Computed values

Compound	Space group	Method	θ<sub>CW</sub> [K]
NiMoO<sub>4</sub>·H<sub>2</sub>O	No. 15	r2SCAN+U	-45
NH<sub>4</sub>NaMnP<sub>2</sub>O<sub>7</sub>·3H<sub>2</sub>O	No. 9	r2SCAN+U	-8.3
La4CoPd	C2/c	r2SCAN meta-GGA	2.3
NaCrTiO4	Imma	r2SCAN+U	-6.4
HfCoBC	No. 129	r2SCAN meta-GGA	13
K<sub>3</sub>Tl<sub>3</sub>MnBr<sub>8</sub>	No. 166	r2SCAN+U+rVV10	-1.4
Na2Mn2Br7	C2/m	r2SCAN+U+rVV10	698
ScFeP	No. 189	r2SCAN meta-GGA	-179
BaAuGe	No. 194	r2SCAN meta-GGA	15
Cs2RbWF6	Fm-3m	r2SCAN+U	-1.3
CsRuH<sub>2</sub>Cl<sub>8</sub>	No. 12	r2SCAN+rVV10	-109
BiCrTeO<sub>6</sub>	No. 163	r2SCAN+U	-33
CaGd2Po4	P2/m	r2SCAN+rVV10	-6.7
LaCr(AsO4)2	P-3m1	r2SCAN+U	-32
Ta<sub>6</sub>MnFe	No. 139	r2SCAN meta-GGA	382
C5H18N2O21Se6V3	P1	r2SCAN+U+rVV10	0.84